Relaxed structures from a DFT study of Ta on Al's site in InAl3As4 (P-43m)

They can include metastable forms and reference structures, such as a clean host or a free molecule. Learned potentials proposed many of the starting structures, and made any amorphous part.

A periodic cell (Al17As24In6Ta, charge +2), relaxed in r2SCAN with forces of up to 0.20 eV/Å left:
48
Lattice="-5.7807 -5.7807 5.7807 -5.7807 5.7807 5.7807 -5.7807 0 -11.5614" pbc="T T T"
As -7.31 1.495 -7.272
Al -8.633 -2.841 -5.82
In -5.708 -0.026 -5.757
Al -8.712 2.936 -5.74
As -10.041 -4.281 -4.284
As -7.276 -1.498 -4.281
As -10.061 1.506 -4.27
Ta -11.568 -2.879 -2.886
Al -8.618 0.048 -2.926
Al -2.89 -0.014 -2.89
Al -11.563 2.899 -2.891
Al -5.774 2.886 -2.881
As -7.268 -4.273 -1.508
As -10.018 -1.49 -1.497
As -4.266 -1.513 -1.509
As -13.067 1.511 -1.509
As -7.27 1.506 -1.497
As -10.044 4.257 -1.511
Al -8.619 -2.928 0.037
In -11.596 0.03 0.029
In -5.773 -0.019 -0.013
In -0.073 -0.025 -0.03
Al -8.658 2.88 0.004
As -10.046 -4.267 1.515
As -13.059 -1.509 1.511
As -7.279 -1.496 1.506
As -10.039 1.494 1.501
As -4.298 1.506 1.51
As -7.293 4.272 1.506
Al -2.931 -0.031 2.843
Al -5.792 -2.895 2.879
Al -14.413 -0.03 2.939
Al -8.673 -0.018 2.891
Al -11.541 2.886 2.886
Al -5.806 2.886 2.896
As -7.3 -4.265 4.267
As -10.064 -1.501 4.272
As -4.286 -1.513 4.27
As -7.306 1.492 4.281
As -4.289 4.28 4.281
Al -8.727 -2.93 5.746
In -5.747 0.028 5.749
In -11.569 -0.018 5.786
Al -8.684 2.879 5.779
As -7.327 -1.487 7.277
As -10.076 1.507 7.278
As -7.297 4.261 7.29
Al -8.728 0.048 8.707

A periodic cell (Al17As24In6Ta, atomic moments summing to 1.3 μB), relaxed in r2SCAN with forces of up to 0.13 eV/Å left:
48
Lattice="-5.7807 -5.7807 5.7807 -5.7807 5.7807 5.7807 -5.7807 0 -11.5614" pbc="T T T"
As -7.359 1.464 -7.247
Al -8.635 -2.887 -5.8
In -5.77 -0.008 -5.784
Al -8.712 2.892 -5.759
As -9.989 -4.314 -4.309
As -7.273 -1.502 -4.274
As -10.073 1.499 -4.262
Ta -11.564 -2.889 -2.888
Al -8.634 0.032 -2.897
Al -2.891 -0.003 -2.891
Al -11.565 2.894 -2.89
As -7.269 -4.284 -1.498
As -9.978 -1.473 -1.474
As -4.273 -1.508 -1.506
As -13.056 1.501 -1.516
As -7.266 1.524 -1.505
As -10.049 4.274 -1.515
Al -8.63 -2.898 0.024
In -11.552 0.004 -0.002
In -5.787 -0.01 -0.009
In -0.011 -0.006 0
Al -8.67 2.894 -0.004
As -10.045 -4.28 1.497
As -13.053 -1.519 1.486
As -7.278 -1.495 1.523
As -1.514 -1.502 1.513
As -10.052 1.512 1.504
As -4.296 1.496 1.5
As -7.288 4.276 1.504
Al -11.55 -2.892 2.873
Al -5.797 -2.892 2.907
Al -14.412 -0.025 2.892
Al -8.673 0.007 2.89
Al -2.933 -0.026 2.891
Al -11.557 2.888 2.893
Al -5.79 2.888 2.889
As -7.301 -4.279 4.285
As -10.064 -1.5 4.256
As -4.292 -1.523 4.294
As -7.294 1.511 4.278
As -4.291 4.276 4.274
Al -8.713 -2.899 5.759
In -11.555 -0.011 5.784
In -5.792 0.002 5.779
Al -8.675 2.894 5.787
As -7.365 -1.47 7.255
As -10.08 1.524 7.286
Al -8.712 0.031 8.678

A periodic cell (Al17As24In6Ta, charge -2, atomic moments summing to 2 μB), relaxed in r2SCAN with forces of up to 0.10 eV/Å left:
48
Lattice="-5.7807 -5.7807 5.7807 -5.7807 5.7807 5.7807 -5.7807 0 -11.5614" pbc="T T T"
As -7.29 -1.48 -10.033
As -10.056 -1.536 -7.254
As -7.406 1.482 -7.233
In -11.549 -5.747 -5.753
Al -8.611 -2.92 -5.801
In -5.793 0.034 -5.81
Al -8.732 2.862 -5.758
As -9.949 -4.286 -4.32
As -7.263 -1.509 -4.284
As -10.088 1.466 -4.254
Ta -11.569 -2.929 -2.883
Al -5.78 -2.89 -2.89
Al -8.65 -0.007 -2.885
Al -2.894 -0.003 -2.889
Al -11.563 2.869 -2.891
As -7.263 -4.28 -1.489
As -9.961 -1.522 -1.476
As -4.28 -1.499 -1.501
As -13.038 1.467 -1.53
As -7.281 1.536 -1.514
As -10.055 4.298 -1.528
Al -8.631 -2.885 0.03
In -11.517 -0.039 -0.026
In -5.804 0.004 -0.008
Al -8.684 2.916 -0.015
As -10.044 -4.28 1.5
As -13.066 -1.527 1.471
As -7.269 -1.486 1.548
As -10.055 1.527 1.501
As -4.302 1.505 1.492
As -7.287 4.286 1.499
Al -11.564 -2.882 2.856
Al -5.786 -2.884 2.923
Al -14.406 0 2.87
Al -8.669 0.034 2.894
Al -2.945 -0.004 2.91
Al -5.79 2.896 2.891
As -10.076 -1.489 4.233
As -7.303 -4.28 4.283
As -7.287 1.531 4.284
As -4.3 4.27 4.283
Al -8.714 -2.883 5.752
In -11.539 0.002 5.785
In -5.818 -0.043 5.798
Al -8.661 2.919 5.796
As -7.377 -1.517 7.251
As -10.064 1.536 7.294
Al -8.695 -0.007 8.662

A periodic cell (Al17As24In6Ta, charge -4, atomic moments summing to 1.4 μB), relaxed in r2SCAN with forces of up to 0.14 eV/Å left:
48
Lattice="-5.7807 -5.7807 5.7807 -5.7807 5.7807 5.7807 -5.7807 0 -11.5614" pbc="T T T"
As -7.303 -1.481 -10.009
As -7.682 1.381 -7.195
In -5.458 0.421 -6.209
Al -8.756 2.938 -5.758
In -11.508 -5.673 -5.654
Al -8.589 -2.86 -5.72
In -11.606 -0.078 -5.661
As -7.054 -1.357 -4.477
As -10.099 1.557 -4.269
As -9.891 -4.264 -4.185
As -13.001 -1.652 -4.091
As -4.213 1.434 -4.105
Al -8.451 0.147 -3.07
Al -5.818 -2.839 -2.928
Al -14.433 -0.029 -2.882
Al -11.577 2.879 -2.852
Al -2.876 -0.053 -2.755
Ta -11.426 -3.16 -2.459
As -9.837 -1.258 -1.715
As -9.944 4.214 -1.574
As -7.273 -4.297 -1.53
As -13.078 1.507 -1.483
As -7.202 1.567 -1.486
As -4.292 -1.557 -1.435
Al -9.284 -3.243 -0.477
In -11.395 0.03 -0.11
Al -8.651 2.888 0.021
In -5.887 -0.1 0.052
As -12.893 -1.563 1.384
As -7.446 -1.644 1.429
As -4.38 1.465 1.516
As -10.026 1.526 1.554
As -7.28 4.279 1.56
Al -14.273 -0.098 2.8
Al -11.457 -2.886 2.918
Al -5.897 -2.884 2.91
Al -3.07 -0.087 2.902
Al -8.612 -0.038 2.881
Al -5.788 2.88 2.956
As -4.36 -1.599 4.338
As -10.024 -1.461 4.334
As -7.277 1.474 4.333
As -7.321 -4.285 4.388
In -11.578 0.025 5.807
Al -8.671 2.865 5.837
Al -8.689 -2.877 5.899
As -10.074 1.501 7.35
As -10.116 -1.449 10.089

A periodic cell (Al17As24In6Ta, charge -4, atomic moments summing to 2 μB), relaxed in r2SCAN with forces of up to 0.15 eV/Å left:
48
Lattice="-5.7807 -5.7807 5.7807 -5.7807 5.7807 5.7807 -5.7807 0 -11.5614" pbc="T T T"
As -7.288 -1.492 -10.01
As -7.657 1.444 -7.231
In -5.49 0.439 -6.223
Al -8.563 -2.839 -5.762
Al -8.776 2.92 -5.752
In -11.633 -0.085 -5.671
In -11.535 -5.627 -5.609
As -7.072 -1.343 -4.456
As -9.796 -4.282 -4.266
As -10.099 1.514 -4.262
As -13.013 -1.654 -4.112
Al -8.506 0.083 -3.017
Al -5.813 -2.834 -2.925
Al -14.425 -0.047 -2.875
Al -11.556 2.864 -2.859
Al -2.877 -0.049 -2.779
Ta -11.412 -3.187 -2.583
As -7.256 -4.314 -1.552
As -9.928 -1.274 -1.628
As -9.965 4.223 -1.55
As -13.055 1.5 -1.502
As -7.219 1.547 -1.492
As -4.302 -1.535 -1.435
Al -9.256 -3.285 -0.509
In -11.46 0.032 -0.036
Al -8.654 2.874 0.02
In -5.879 -0.064 0.079
As -12.927 -1.599 1.415
As -7.425 -1.624 1.45
As -4.339 1.472 1.519
As -7.276 4.271 1.548
As -10.023 1.532 1.574
As -9.994 -4.326 1.655
Al -14.292 -0.118 2.809
Al -11.465 -2.895 2.934
Al -5.887 -2.875 2.911
Al -3.026 -0.087 2.925
Al -8.613 -0.027 2.896
Al -5.767 2.883 2.951
As -4.356 -1.588 4.338
As -10.039 -1.46 4.343
As -7.272 1.493 4.32
As -7.311 -4.29 4.361
In -11.569 0.049 5.828
Al -8.668 2.874 5.828
Al -8.669 -2.881 5.872
As -10.064 1.521 7.359
As -10.131 -1.43 10.114

A periodic cell (Al17As24In6Ta, charge -3, atomic moments summing to 1.7 μB), relaxed in r2SCAN with forces of up to 0.12 eV/Å left:
48
Lattice="-5.7807 -5.7807 5.7807 -5.7807 5.7807 5.7807 -5.7807 0 -11.5614" pbc="T T T"
As -7.301 -1.486 -10.012
As -7.665 1.384 -7.197
In -5.475 0.415 -6.177
Al -8.76 2.925 -5.75
In -11.525 -5.685 -5.656
Al -8.584 -2.85 -5.735
In -11.603 -0.075 -5.671
As -7.073 -1.358 -4.456
As -10.086 1.53 -4.258
As -9.878 -4.275 -4.225
As -13.018 -1.632 -4.114
Al -8.482 0.101 -3.025
Al -5.808 -2.842 -2.93
Al -14.434 -0.033 -2.869
Al -11.566 2.881 -2.854
Al -2.874 -0.038 -2.775
Ta -11.442 -3.153 -2.508
As -9.895 -1.272 -1.642
As -9.965 4.226 -1.554
As -13.065 1.508 -1.492
As -7.213 1.558 -1.492
As -4.298 -1.535 -1.444
Al -9.23 -3.275 -0.486
In -11.446 0.036 -0.058
Al -8.649 2.883 0.018
In -5.88 -0.07 0.063
As -12.92 -1.583 1.406
As -7.42 -1.638 1.432
As -4.353 1.476 1.515
As -7.275 4.284 1.547
As -10.02 1.524 1.551
As -9.989 -4.318 1.667
Al -14.301 -0.108 2.8
Al -11.465 -2.887 2.932
Al -5.88 -2.883 2.904
Al -3.06 -0.092 2.912
Al -8.604 -0.035 2.879
Al -5.786 2.88 2.947
As -13.035 1.462 4.221
As -4.358 -1.595 4.34
As -10.028 -1.457 4.333
As -7.271 1.481 4.326
As -4.337 4.33 4.318
As -7.307 -4.283 4.371
In -11.563 0.042 5.814
Al -8.672 2.876 5.817
Al -8.684 -2.875 5.873
As -10.056 1.512 7.345

A periodic cell (Al17As24In6Ta, charge -3, atomic moments summing to 2.3 μB), relaxed in r2SCAN:
48
Lattice="-5.7807 -5.7807 5.7807 -5.7807 5.7807 5.7807 -5.7807 0 -11.5614" pbc="T T T"
As -7.294 -1.487 -10.033
As -7.468 1.489 -7.215
In -5.784 0.085 -5.855
Al -8.584 -2.889 -5.827
In -11.569 -5.694 -5.707
Al -8.754 2.883 -5.738
As -9.852 -4.309 -4.365
As -7.242 -1.477 -4.292
As -10.095 1.476 -4.244
Ta -11.555 -3.091 -2.914
Al -5.791 -2.888 -2.892
Al -8.663 -0.006 -2.874
Al -2.894 -0.008 -2.888
Al -11.562 2.87 -2.891
As -7.274 -4.278 -1.493
As -10.014 -1.547 -1.535
As -4.281 -1.505 -1.497
As -13.027 1.478 -1.537
As -7.275 1.537 -1.514
As -10.053 4.294 -1.526
Al -8.666 -2.872 -0.004
In -11.503 -0.04 -0.045
In -5.8 0.01 -0.004
Al -8.69 2.905 -0.012
As -10.037 -4.278 1.502
As -13.039 -1.54 1.477
As -7.289 -1.481 1.532
As -10.061 1.526 1.513
As -4.293 1.502 1.497
As -7.285 4.281 1.499
Al -11.542 -2.89 2.872
Al -5.808 -2.885 2.914
Al -14.396 -0.016 2.87
Al -8.672 0.046 2.897
Al -2.941 -0.009 2.915
Al -5.776 2.895 2.894
As -7.313 -4.275 4.279
As -10.06 -1.486 4.254
As -4.3 -1.537 4.301
As -7.281 1.53 4.275
As -4.324 4.301 4.298
Al -8.682 -2.873 5.789
In -11.547 0.012 5.782
In -5.836 -0.043 5.822
Al -8.659 2.905 5.798
As -7.338 -1.535 7.312
As -10.079 1.54 7.297
Al -8.69 0.001 8.659

A periodic cell (Al17As24In6Ta, charge -1, atomic moments summing to 1.7 μB), relaxed in r2SCAN with forces of up to 0.11 eV/Å left:
48
Lattice="-5.7807 -5.7807 5.7807 -5.7807 5.7807 5.7807 -5.7807 0 -11.5614" pbc="T T T"
As -7.3 -1.49 -10.039
As -7.399 1.472 -7.256
As -10.07 -1.537 -7.243
In -11.553 -5.762 -5.752
Al -8.615 -2.903 -5.783
In -5.789 0.014 -5.811
Al -8.731 2.876 -5.775
In -11.592 -0.029 -5.748
As -9.953 -4.303 -4.299
As -7.254 -1.5 -4.277
As -10.075 1.486 -4.253
Ta -11.567 -2.908 -2.884
Al -8.627 0.017 -2.892
Al -2.891 0.003 -2.89
Al -11.567 2.886 -2.891
As -7.255 -4.285 -1.501
As -9.948 -1.492 -1.495
As -4.273 -1.502 -1.503
As -13.054 1.487 -1.525
As -7.266 1.538 -1.509
As -10.046 4.287 -1.524
Al -8.62 -2.889 0.012
In -11.53 -0.028 -0.038
In -5.797 -0.003 -0.008
Al -8.676 2.906 -0.009
As -10.04 -4.279 1.485
As -13.056 -1.529 1.461
As -7.277 -1.493 1.533
As -10.056 1.512 1.495
As -4.308 1.497 1.504
As -7.288 4.284 1.501
Al -11.552 -2.887 2.856
Al -5.799 -2.889 2.923
Al -14.395 -0.022 2.873
Al -8.672 0.023 2.891
Al -2.953 -0.023 2.91
Al -11.548 2.89 2.889
Al -5.798 2.891 2.892
As -10.067 -1.498 4.244
As -7.308 -4.277 4.298
As -7.287 1.512 4.286
As -4.309 4.278 4.277
Al -8.724 -2.888 5.771
In -11.542 -0.005 5.784
Al -8.667 2.903 5.79
As -7.393 -1.49 7.274
As -10.08 1.539 7.29
Al -8.718 0.018 8.671

A periodic cell (Al17As24In6Ta, charge +1, atomic moments summing to 0.7 μB), relaxed in r2SCAN with forces of up to 0.14 eV/Å left:
48
Lattice="-5.7807 -5.7807 5.7807 -5.7807 5.7807 5.7807 -5.7807 0 -11.5614" pbc="T T T"
As -7.352 1.48 -7.277
Al -8.63 -2.869 -5.815
In -11.546 -0.005 -5.785
In -5.727 -0.006 -5.791
Al -8.708 2.909 -5.753
As -9.989 -4.299 -4.288
As -7.263 -1.492 -4.299
As -10.066 1.5 -4.271
Ta -11.563 -2.889 -2.892
Al -8.613 0.043 -2.923
Al -2.887 -0.016 -2.894
Al -11.562 2.893 -2.894
As -7.258 -4.284 -1.511
As -9.97 -1.489 -1.51
As -4.267 -1.521 -1.516
As -13.058 1.502 -1.517
As -7.258 1.514 -1.508
As -10.039 4.262 -1.521
Al -8.617 -2.917 0.021
In -11.573 -0.002 -0.007
In -5.776 -0.021 -0.017
In -0.048 -0.005 -0.003
Al -8.658 2.881 -0.008
As -10.036 -4.277 1.499
As -13.047 -1.525 1.492
As -7.277 -1.498 1.508
As -1.517 -1.516 1.51
As -10.04 1.486 1.485
As -4.301 1.495 1.506
As -7.287 4.264 1.505
Al -11.542 -2.898 2.882
Al -5.802 -2.898 2.89
Al -14.4 -0.035 2.907
Al -8.671 -0.013 2.888
Al -2.937 -0.037 2.867
Al -11.544 2.881 2.87
Al -5.797 2.881 2.904
As -7.304 -4.276 4.277
As -10.062 -1.505 4.265
As -4.293 -1.529 4.28
As -7.298 1.485 4.289
As -4.294 4.286 4.29
Al -8.722 -2.917 5.756
In -11.56 -0.019 5.784
Al -8.68 2.879 5.781
As -7.367 -1.486 7.283
As -10.084 1.514 7.283
Al -8.726 0.043 8.694

A periodic cell (Al35As48In12Ta, charge +2), relaxed in r2SCAN:
96
Lattice="5.7807 11.5614 5.7807 5.7807 5.7807 -11.5614 -5.7807 11.5614 -5.7807" pbc="T T T"
Al 2.933 17.299 -14.406
As 4.259 13.065 -13.067
As 1.504 15.819 -13.067
Al 2.899 14.45 -11.544
In 0.054 17.316 -11.52
Al 2.935 20.198 -11.518
As 4.27 10.06 -10.055
As 1.498 13.071 -10.056
As -1.514 15.842 -10.064
As 4.279 15.846 -10.058
As 4.289 21.628 -10.057
As 7.297 13.091 -10.044
As 1.514 18.859 -10.033
Ta 5.782 8.662 -8.666
Al 0.004 14.47 -8.666
Al 5.784 14.475 -8.668
Al 2.901 17.336 -8.657
Al 5.782 20.224 -8.671
Al 2.889 23.104 -8.667
Al 5.78 25.993 -8.672
Al 2.848 11.6 -8.626
Al 0.006 20.239 -8.65
As 4.248 7.279 -7.278
As 1.486 10.06 -7.283
As 7.296 10.066 -7.282
As -1.511 13.074 -7.297
As 4.266 13.094 -7.296
As 1.503 15.846 -7.279
As 7.285 15.848 -7.282
As 4.268 18.86 -7.288
As 1.504 21.622 -7.274
As 7.274 21.628 -7.283
As 4.263 24.63 -7.296
Al -2.893 8.668 -5.769
In -0.002 11.589 -5.771
Al 8.661 14.447 -5.794
Al -2.85 14.503 -5.819
Al 2.884 14.469 -5.769
In 5.767 17.348 -5.79
In 11.502 17.318 -5.822
In 0.012 17.371 -5.784
Al 2.888 20.235 -5.774
Al 8.626 20.197 -5.818
In 5.765 23.13 -5.78
Al 2.848 8.718 -5.737
In 5.723 11.611 -5.744
As 1.495 7.283 -4.278
As -1.494 10.056 -4.28
As 4.278 10.055 -4.26
As -4.253 13.06 -4.279
As 1.515 13.074 -4.268
As 7.302 13.062 -4.275
As -1.486 15.843 -4.279
As 4.279 15.845 -4.276
As 10.055 15.82 -4.276
As 1.513 18.858 -4.262
As 7.274 18.854 -4.271
As 4.27 21.626 -4.275
Al 2.897 5.794 -2.896
Al 0.007 8.677 -2.88
Al 2.887 11.566 -2.877
Al 5.773 14.448 -2.9
Al 0.02 14.459 -2.886
Al 2.889 17.338 -2.889
Al 8.626 17.296 -2.934
Al -2.845 17.38 -2.931
Al 0.003 20.242 -2.892
Al 5.76 20.236 -2.891
Al 2.884 23.126 -2.896
As 1.503 4.277 -1.522
As 4.269 7.296 -1.509
As 1.505 10.061 -1.5
As -1.497 13.076 -1.511
As 4.273 13.075 -1.511
As 1.51 15.84 -1.5
As 7.274 15.834 -1.503
As -1.5 18.856 -1.504
As 4.259 18.86 -1.511
As 1.513 21.627 -1.493
In 0.057 5.833 -0.035
Al 2.903 8.688 -0.001
In 0.011 11.568 0.009
In 5.779 11.574 -0.002
Al 8.668 14.448 -0.009
Al 2.893 14.451 -0.001
In 0.011 17.347 -0.004
In 5.765 17.353 -0.013
As 4.284 10.064 1.504
As 1.513 13.074 1.509
As 7.29 13.074 1.504
As 4.277 15.842 1.496
As 1.512 18.845 1.513
Al 2.884 11.552 2.878
Al 5.78 14.456 2.867
Al 2.89 17.326 2.886
As 4.265 13.084 4.252

A periodic cell (Al35As48In12Ta, atomic moments summing to 1.3 μB), relaxed in r2SCAN:
96
Lattice="5.7807 11.5614 5.7807 5.7807 5.7807 -11.5614 -5.7807 11.5614 -5.7807" pbc="T T T"
Al 0.001 14.454 -14.449
As 4.261 13.069 -13.07
As 1.503 15.84 -13.062
In -0.004 11.57 -11.565
Al 2.888 14.454 -11.559
In -0.006 17.344 -11.553
Al 2.921 20.228 -11.535
As 4.222 10.076 -10.081
As 1.497 13.08 -10.058
As -1.513 15.836 -10.052
As 4.282 15.835 -10.061
As 1.512 18.848 -10.051
As 7.294 18.845 -10.046
As 4.292 21.624 -10.046
As 7.292 24.632 -10.048
Ta 5.782 8.662 -8.665
Al 2.861 11.574 -8.666
Al 5.783 14.448 -8.671
Al 0.001 14.459 -8.675
Al 2.893 17.332 -8.674
Al 0.001 20.23 -8.671
Al 5.783 20.228 -8.67
Al 2.891 23.115 -8.666
Al 8.669 23.112 -8.671
As 4.203 7.256 -7.262
As 1.494 10.055 -7.282
As 7.346 10.082 -7.256
As -1.496 13.069 -7.305
As 4.267 13.069 -7.295
As 1.506 15.836 -7.287
As 7.282 15.834 -7.281
As 4.268 18.85 -7.296
As 10.047 18.851 -7.291
As 1.501 21.617 -7.282
As 7.272 21.619 -7.292
As 4.266 24.637 -7.291
In -0.008 5.788 -5.778
Al -2.887 8.667 -5.776
Al 2.858 8.671 -5.754
In 0 11.57 -5.78
In 5.78 11.573 -5.777
Al 2.89 14.448 -5.781
Al -2.861 14.456 -5.8
Al 8.673 14.453 -5.777
In 5.773 17.344 -5.784
In 0.008 17.351 -5.785
Al 2.892 20.23 -5.782
Al 8.641 20.225 -5.798
As 1.494 7.278 -4.253
As -1.486 10.043 -4.281
As 4.278 10.053 -4.28
As -4.208 13.037 -4.296
As 1.514 13.064 -4.27
As 7.293 13.069 -4.266
As -1.488 15.84 -4.281
As 4.275 15.832 -4.279
As 10.059 15.839 -4.276
As 1.516 18.848 -4.272
As 7.279 18.842 -4.272
As 4.279 21.617 -4.283
Al -0.001 2.888 -2.887
Al 2.886 5.772 -2.882
Al -0.001 8.664 -2.879
Al -2.858 11.531 -2.883
Al 2.889 11.546 -2.889
Al 0.008 14.449 -2.889
Al 5.77 14.441 -2.89
Al 2.891 17.331 -2.889
Al 8.637 17.306 -2.891
Al -2.856 17.357 -2.893
Al 0.015 20.237 -2.893
Al 5.777 20.23 -2.89
Al 2.896 23.116 -2.893
As 1.501 4.272 -1.499
As 4.27 7.289 -1.511
As 1.503 10.049 -1.499
As -1.5 13.069 -1.507
As 4.261 13.064 -1.511
As 1.504 15.836 -1.498
As 7.26 15.818 -1.495
As 4.266 18.849 -1.512
As -1.493 18.868 -1.507
As 1.515 21.617 -1.505
In -0.001 5.792 -0.004
Al 2.893 8.668 0.004
In 0.007 11.566 0.002
In 5.779 11.568 -0.002
Al 2.89 14.447 0.005
Al 8.666 14.448 0.006
In 0.004 17.352 0.001
As 1.513 7.285 1.512
As 4.283 10.055 1.503
As 7.288 13.064 1.513
As 4.277 15.834 1.505
Al 2.894 11.549 2.893
In 5.782 11.563 5.775

A periodic cell (Al35As48In12Ta, charge -1, atomic moments summing to 1.7 μB), relaxed in r2SCAN:
96
Lattice="5.7807 11.5614 5.7807 5.7807 5.7807 -11.5614 -5.7807 11.5614 -5.7807" pbc="T T T"
Al 0.001 14.465 -14.446
As 4.256 13.064 -13.067
As 1.502 15.856 -13.063
In 0.007 11.568 -11.565
Al 2.879 14.456 -11.567
In -0.038 17.376 -11.587
In 5.776 23.13 -11.558
In 5.754 11.546 -11.546
Al -2.896 14.444 -11.547
Al 2.933 20.228 -11.547
As 4.166 10.072 -10.088
As 1.495 13.088 -10.057
As -1.51 15.837 -10.053
As 4.286 15.829 -10.066
As 1.512 18.845 -10.069
As 7.299 18.84 -10.04
As 4.295 21.62 -10.036
As 7.285 24.633 -10.049
Ta 5.778 8.703 -8.679
Al 2.845 11.561 -8.674
Al 5.783 14.432 -8.674
Al -0.009 14.456 -8.682
Al 2.886 17.328 -8.686
Al 0.001 20.225 -8.687
Al 5.783 20.23 -8.67
Al 2.897 23.119 -8.664
Al 8.664 23.113 -8.673
As 4.185 7.274 -7.292
As 1.483 10.05 -7.28
As 7.39 10.064 -7.257
As -1.497 13.062 -7.31
As 4.267 13.05 -7.3
As 1.508 15.827 -7.293
As 7.28 15.825 -7.282
As 4.265 18.842 -7.303
As 10.046 18.846 -7.274
As 1.498 21.615 -7.288
As 7.269 21.614 -7.301
As 4.271 24.639 -7.284
In 0.003 5.785 -5.775
Al 2.854 8.648 -5.771
In 5.809 11.545 -5.806
In -5.75 11.592 -5.752
In -0.013 11.559 -5.779
Al -2.858 14.431 -5.784
Al 2.894 14.432 -5.789
Al 8.679 14.457 -5.767
In 0.012 17.343 -5.789
In 5.77 17.337 -5.785
Al 2.892 20.226 -5.788
Al 8.628 20.222 -5.788
As -1.484 10.023 -4.277
As 4.278 10.046 -4.301
As -4.183 13.047 -4.264
As 1.512 13.055 -4.275
As 7.29 13.065 -4.267
As -1.48 15.835 -4.283
As 4.272 15.82 -4.282
As 10.058 15.853 -4.272
As 1.517 18.844 -4.274
As 7.267 18.835 -4.272
As 4.28 21.614 -4.29
As 1.502 7.268 -4.239
Al -0.002 2.883 -2.873
Al 2.883 5.756 -2.872
Al -0.003 8.644 -2.879
Al -2.851 11.539 -2.89
Al 2.89 11.531 -2.9
Al 0.012 14.444 -2.89
Al 5.77 14.429 -2.887
Al -2.843 17.343 -2.879
Al 2.894 17.325 -2.89
Al 8.631 17.317 -2.877
Al 0.022 20.237 -2.889
Al 5.773 20.225 -2.891
Al 2.896 23.108 -2.892
As 1.503 4.262 -1.481
As 4.275 7.283 -1.515
As 1.505 10.037 -1.501
As -1.49 13.065 -1.507
As 4.253 13.055 -1.516
As 1.504 15.835 -1.495
As 7.257 15.803 -1.493
As 4.267 18.84 -1.51
As -1.49 18.877 -1.505
As 1.512 21.616 -1.501
Al 2.89 8.652 0.004
In 0.014 11.562 0
In 5.776 11.564 -0.002
Al 2.892 14.445 0.007
Al 2.894 20.222 0.002
As 1.516 7.265 1.512
As 4.283 10.045 1.503
As 7.282 13.058 1.519
As 4.28 15.832 1.508
Al 2.902 11.544 2.903

A periodic cell (Al35As48In12Ta, charge +1, atomic moments summing to 0.7 μB), relaxed in r2SCAN:
96
Lattice="5.7807 11.5614 5.7807 5.7807 5.7807 -11.5614 -5.7807 11.5614 -5.7807" pbc="T T T"
Al 0.001 14.448 -14.449
As 4.262 13.056 -13.056
As 1.504 15.833 -13.059
In -0.012 11.572 -11.562
In 0.024 17.347 -11.551
Al 2.893 14.451 -11.548
Al 2.932 20.213 -11.527
As 4.222 10.062 -10.05
As 1.493 13.081 -10.056
As 4.285 15.842 -10.063
As -1.511 15.851 -10.071
As 4.295 21.625 -10.053
As 1.513 18.854 -10.046
As 7.295 24.632 -10.043
Ta 5.783 8.666 -8.667
Al -2.888 11.567 -8.671
Al 0.001 14.474 -8.676
Al 5.785 14.461 -8.672
Al 2.899 17.335 -8.67
Al 0.003 20.235 -8.665
Al 5.785 20.228 -8.672
Al 2.892 23.108 -8.67
Al 8.67 23.107 -8.67
Al 2.847 11.593 -8.644
As 4.202 7.279 -7.292
As 1.485 10.062 -7.278
As 7.346 10.065 -7.285
As -1.501 13.08 -7.302
As 4.268 13.083 -7.297
As 1.505 15.846 -7.287
As 7.285 15.841 -7.283
As 4.267 18.858 -7.297
As 1.502 21.618 -7.282
As 7.27 21.624 -7.285
As 4.263 24.636 -7.298
Al -2.887 8.672 -5.768
In -0.003 11.584 -5.773
In 5.75 11.579 -5.779
Al 8.67 14.448 -5.79
Al -2.853 14.482 -5.808
Al 2.886 14.46 -5.779
In 5.766 17.346 -5.792
In 11.532 17.349 -5.788
In 0.015 17.367 -5.786
Al 2.892 20.236 -5.779
Al 8.632 20.213 -5.806
Al 2.851 8.695 -5.746
As 1.492 7.279 -4.265
As -1.483 10.048 -4.276
As 4.28 10.055 -4.275
As -4.204 13.058 -4.267
As 1.518 13.07 -4.271
As 7.295 13.054 -4.284
As -1.479 15.845 -4.284
As 4.277 15.836 -4.281
As 10.057 15.831 -4.279
As 7.271 18.846 -4.276
As 1.52 18.857 -4.266
As 4.273 21.624 -4.275
Al 0.001 2.893 -2.895
Al 2.892 5.785 -2.891
Al 0.004 8.663 -2.875
Al -2.844 11.521 -2.859
Al 2.887 11.553 -2.885
Al 5.771 14.438 -2.902
Al 0.017 14.454 -2.89
Al 2.893 17.334 -2.889
Al 8.625 17.298 -2.916
Al -2.841 17.373 -2.915
Al 0.018 20.248 -2.888
Al 5.769 20.235 -2.89
As 1.503 4.279 -1.506
As 4.271 7.293 -1.512
As 1.508 10.049 -1.5
As -1.49 13.071 -1.505
As 4.266 13.067 -1.515
As 1.51 15.838 -1.502
As 7.261 15.822 -1.504
As -1.487 18.867 -1.509
As 4.26 18.858 -1.511
As 1.515 21.638 -1.485
In 0.029 5.8 -0.002
Al 2.903 8.677 0.003
In 0.018 11.566 0.005
In 5.781 11.573 -0.004
Al 2.894 14.45 0
Al 8.665 14.45 -0.005
In 5.767 17.35 -0.007
In 0.013 17.352 -0.001
As 1.516 7.297 1.513
As 4.288 10.062 1.506
As 1.517 13.071 1.511
As 7.29 13.073 1.51
As 4.278 15.836 1.503
Al 2.891 11.552 2.887
As 4.267 13.079 4.265
